Within a tunnelling model on r2SCAN (VASP, relaxed), As_Ge in the amorphous layer of the a-Ti<sub>0.50</sub>(Si,Ge)0.50/Si<sub>0.5</sub>Ge<sub>0.5</sub> contact (sample 11, site 3, neighbors: 1 Ti + 3 Ge) is found to have a log10 of the contact resistivity in Ω cm² of -8.83.

a substitutional antimony dopant at the a-Ti<sub>0.50</sub>(Si,Ge)0.50-on-Si<sub>0.5</sub>Ge<sub>0.5</sub> contact (wide sample 3, atomic layer 4, Si site 1, neighbouring atoms: 2 Ge and 2 Si) was studied in a tunnelling model on r2SCAN (VASP, relaxed), where its log10 of the contact resistivity in Ω cm² equals -9.27.

Within a tunnelling model on r2SCAN (our DFT code, on VASP's structure), B substituting for Si in plane 5 (site 1, 4 Si neighbors) at the a-Ti<sub>0.50</sub>Si<sub>0.50</sub>/Si interface, sample 1 is found to have a log10 of the contact resistivity in Ω cm² of -9.34.

In for Si in plane 2 (site 1, with 4 Si as neighbours) at a contact of amorphous Ti0.33Si0.67 on Si, sample 3 was studied in a tunnelling model on r2SCAN (VASP, relaxed), where its log10 of the contact resistivity in Ω cm² equals -9.13.

the Al impurity occupying Si site 1 in the amorphous Ti<sub>0.50</sub>Si<sub>0.50</sub> contact film on Si (sample 6, neighbouring atoms: 2 Ti and 4 Si) was studied in a tunnelling model on HSE06 with spin–orbit coupling, where its log10 of the contact resistivity in Ω cm² equals -8.49.

Within a tunnelling model on r2SCAN (VASP, unrelaxed), a substitutional phosphorus impurity at the amorphous-Pt<sub>0.50</sub>Si<sub>0.50</sub>-on-Si contact (sample 3, atomic plane 1, Si site 1, first shell of 2 Pt and 2 Si) is found to have a log10 of the contact resistivity in Ω cm² of -8.88.

substitutional P on Ge site 3 (4 Ti, 2 Ge and 1 Si neighbors) in the amorphous Ti<sub>0.50</sub>(Si,Ge)0.50 contact film on Si<sub>0.5</sub>Ge<sub>0.5</sub> (sample 4) was studied in a tunnelling model on HSE06 with spin–orbit coupling, where its log10 of the contact resistivity in Ω cm² equals -8.89.